{"compound": "Zr2Mo3N5", "space_group": "P-6m2", "method": "TM", "density of states within about 0.2 eV of the Fermi level [states/eV per atom]": 0.439}
{"compound": "Cu3Zn5", "space_group": "Cmmm", "method": "DFT (r2SCAN)", "density of states within about 0.2 eV of the Fermi level [states/eV per atom]": 0.227}
{"compound": "Al3PAsSb", "space_group": "C2221", "method": "DFT (r2SCAN)", "longest distance from As to its first shell of neighbours [Å]": 2.488}
{"compound": "Lu4SnC2Sb", "space_group": "P-6m2", "method": "hybrid DFT (HSE06)", "remark": "without LO-TO splitting", "top optical phonon [cm-1]": 524}
{"compound": "La2WN4", "space_group": "Fddd", "method": "TASK", "mean electron mass [m_e]": 0.48}
{"compound": "Pt3Pd2Cu", "space_group": "P-3m1", "method": "DFT (PBEsol)", "energy of formation [eV/atom]": -0.07}
{"compound": "Sr2PtH4", "space_group": "I4/mmm", "system": "(001) biaxial strain, ε = +2%", "method": "optB88-vdW", "lowest optical phonon at the zone centre (negative if imaginary) [cm⁻¹]": 79.94}
{"compound": "LaAgMo2O8", "space_group": "I-4", "system": "at 15 GPa", "method": "DFT (r2SCAN)", "remark": "without LO-TO splitting", "top optical phonon [cm-1]": 909}
{"compound": "Sr3In2O5Se", "space_group": "P4/mmm", "system": "in the unit cell of Ba3In2O5Se", "method": "HSE12s", "calculated band gap [eV]": 1.06}
{"compound": "Be2SiCN4", "space_group": "I212121", "method": "AFQMC", "cohesive energy [eV/atom]": 5.623}
{"compound": "BaV2PdO8", "space_group": "P-3", "method": "vdW-DF2", "elastic constant C13 [GPa]": 31.68, "elastic constant C33 [GPa]": 77.24, "elastic constant C44 [GPa]": 38.84, "Poisson's ratio (Hill average)": 0.217, "longitudinal speed of sound in a polycrystal [km/s]": 4.306, "transverse speed of sound in a polycrystal [km/s]": 2.590}
{"compound": "SrGa2O4", "space_group": "P21", "system": "in the unit cell of SrAl2O4", "method": "DFT (PBEsol)", "lowest optical phonon at the zone centre (negative if imaginary) [cm⁻¹]": 74.32, "mean electronic relative permittivity": 3.496, "long-wavelength refractive index (mean over directions)": 1.870}
{"compound": "In2GaF5", "space_group": "I4mm", "system": "uniaxial strain ∥ [110]: +1%", "method": "r2SCAN+rVV10", "volume [Å³/atom]": 18.9}
{"compound": "Ga2Al2P3Sb", "space_group": "R3m", "system": "+4.5% shear strain between [0001] and [1-100]", "method": "GFN1-xTB (tight binding)", "remark": "without LO-TO splitting", "top optical phonon [cm-1]": 452}
{"compound": "LuAlO3", "space_group": "R3c", "method": "DFT (r2SCAN)", "lowest optical phonon at the zone centre (negative if imaginary) [cm⁻¹]": 105.6}
{"compound": "ordered Si0.5Sn0.5", "space_group": "P-6m2", "system": "(0001) biaxial strain, ε = -2%", "method": "TM", "remark": "doubtful: the gap is so narrow that the bands may be crossed or inverted", "calculated band gap [eV]": 0.06}